DFT results

Task: estimate the DFT-r2SCAN result for the (110) surface of AlAsO4 (space group I-4) (remark: may be polar).
Answer: E<sub>surf</sub> 1.39 J/m^2

Q: What does DFT-HSE06 give for rhombohedral CePa<sub>2</sub>O<sub>7</sub> (space group R-3m)?
A: The net magnetic moment μ is 0.00 Bohr magnetons per atom.

Q: What does DFT-r2SCAN give for the (110) surface of TiV5 (space group C2/m)?
A: The work function is 3.97 eV.

Q: What does DFT-r2SCAN give for Co5Ge (space group Cmmm)?
A: The bulk modulus B<sub>0</sub> is 182 GPa.